Calculated properties

compound & symmetry & case & theory & remark & result \\
\hline
Rh$_3$Li & Imm2 & - & RPBE & not checked against measurements & squared Drude plasma frequency (ħω_p)² along a 56.3 eV²; (ħω_p,b)² 21.8 eV²; (ħω_p,c)² 33.5 eV² \\
Nb$_5$B$_6$ & Cmmm & with the a axis shorter than b & PBEsol & not checked against measurements & squared Drude plasma frequency (ħω_p)² along a 27.4 eV²; (ħω_p,b)² 25.6 eV²; (ħω_p,c)² 22.6 eV² \\
monoclinic cobalt monogermanide & - & - & PBEsol & not checked against measurements & (ħω_p,xx)² along a 6.37 eV²; (ħω_p,yy)² along b 40.9 eV²; zz component of the squared Drude plasma energy 9.03 eV² \\